{"compound": "MgRh2In", "space_group": "Fm-3m", "system": "Pt substituting for Rh, 1 in 16", "method": "MGGAC", "density of states within about 0.4 eV of the Fermi level [states/eV per atom]": 0.296}
{"compound": "ε-Ti2N", "space_group": "P42/mnm", "system": "Hf substituting for Ti, 12.5% Hf", "method": "optB88-vdW", "density of states within about 0.4 eV of the Fermi level [states/eV per atom]": 0.528}